1. U₃Ni₁₂Pd₈B₆ (space group Fm3̄m, #225): the learned potential PET-OMATPES, at its own relaxed structure and not DFT's volume V after geometry optimisation with a machine-learned force field 12.18 A^3/atom, formation energy ΔE_f with structures relaxed and evaluated by a machine-learned interatomic potential -0.273 eV per atom, energy relative to competing phases from a machine-learning potential at its own optimized geometries 169 meV/atom
2. LaScN₂ (space group P4/nmm, #129): DFT-HSE06 volume per atom 15.6 A^3/atom